First-principles data

Compound; Symmetry; Method; Remark; Highest zone-center phonon [cm⁻¹]
BaLi2Se2; I4/mmm; DFT (r2SCAN); without LO-TO splitting; 391